Task: estimate the PBEsol+D3(BJ) result for La2PbI2 (R-3m) (remark: doubtful: the gap is so narrow that the bands may be inverted).
Answer: harmonic mean of the directional hole effective masses 0.581 mₑ

Task: estimate the r2SCAN result for SrPdAs (P-6m2).
Answer: formation energy from the elements -1.09 eV atom⁻¹

Q: What does MS-B86bl give for YNiAlGa (Cmc21)?
A: The formation energy from the elements is -0.69 eV atom⁻¹.

Task: estimate the PBEsol result for CdNi4Ga3 (R-3m).
Answer: near-Fermi-level density of states (DOS, window half-width ≈ 0.2 eV) 0.434 states/eV per atom

Task: estimate the r2SCAN result for ZrTi4Se10 (P-3m1).
Answer: near-Fermi-level density of states (DOS, window half-width ≈ 0.4 eV) 0.289 states/eV per atom

Q: What does HSEsol give for NbCoNiCu (Pmmm)?
A: The volume per atom is 11.9 Å³/atom.

Q: What does OFR2 give for Sc5Ag4Cd (P4/mmm)?
A: The volume per atom is 19.9 Å³/atom.

Q: What does GW (G0W0 from HSE06) give for rocksaline MgWN2?
A: The calculated band-gap energy is 1.77 eV.

Q: What does TPSSh give for gamma-manganese monoselenide (remark: not the ground state)?
A: The total magnetic moment per atom is 2.50 μ_B/atom.

Task: estimate the r2SCAN result for La2Pt2SiGe3 (Amm2) (-3% uniaxial strain along [001]).
Answer: near-Fermi-level density of states (DOS, window half-width ≈ 0.2 eV) 0.342 states/eV per atom and uniaxial stress (tension positive) -4.121 GPa

Q: What does PBEsol give for Rb2PbTe2 (Ibam) (+1.5% biaxial strain in the (001) plane, other dimensions held)?
A: The electron effective mass m* is 0.91 mₑ.

Q: What does HSE06 give for Ca3CoO (Pm-3m) (remark: doubtful)?
A: The total magnetic moment per atom is 0.29 μ_B/atom.

Task: estimate the r2SCAN result for HfNiGe2 (Pmn21).
Answer: volume per atom 16.0 Å³/atom

Q: What does r2SCAN0 give for In2CrO6 (I-42m)?
A: The calculated smallest direct gap is 4.428 eV.

Q: What does PBEsol give for MgHf2B6 (P6/mmm) (on the lattice of MgTi2B6)?
A: The incompressibility is 336 GPa.

Task: estimate the r2SCAN+D3(BJ) result for LuBiO4 (I41/a).
Answer: volume per atom 12.6 Å³/atom

Q: What does PET-OMAD-S (machine-learned potential) give for LiAgCuTaTe4 (P222)?
A: The volume per atom is 29.9 Å³/atom.

Task: estimate the r2SCAN+rVV10 result for NaNCO (Cmcm).
Answer: calculated density 1.959 g/cm^3, average distance from each atom to its closest neighbor 1.513 Å, lattice parameter along the a axis 3.385 Å, unit cell dimension b 10.66 Å, cell parameter along the c axis 6.108 Å and mean distance d_avg of the 2 nearest atoms from the Na site 2.441 Å

Task: estimate the r2SCAN result for MgHgZnTe3 (Imm2) (+3.6% shear strain between [010] and [001]).
Answer: harmonic mean of the directional hole effective masses 0.249 mₑ, strain energy per atom 2.850 meV per atom and σ_shear 0.782 GPa

Task: estimate the r2SCAN result for Fe3Co (Immm).
Answer: lattice parameter along the a axis 2.832 Å, unit cell dimension b 4.010 Å, cell parameter along the c axis 8.086 Å, calculated density 8.190 g/cm^3, average distance from each atom to its closest neighbor 2.444 Å and minimum distance from Fe to its nearest neighbors 2.440 Å

Q: What does rev-vdW-DF2 give for Sn5S4Se6 (C2/m)?
A: The electron effective mass m* is 0.31 mₑ.

Task: estimate the CAM-B3LYP result for HfZr2Pt4Bi4 (Ama2).
Answer: calculated band-gap energy 3.02 eV

Task: estimate the HSE06 result for Pb4CdSe5 (R-3m).
Answer: lattice parameter along the a axis 4.292 Å, cell parameter along the c axis 52.54 Å, calculated density 7.940 g/cm^3 and average distance from each atom to its closest neighbor 3.016 Å

Task: estimate the r2SCAN+D3(BJ) result for Sc2S2Se (R-3m).
Answer: volume per atom 22.3 Å³/atom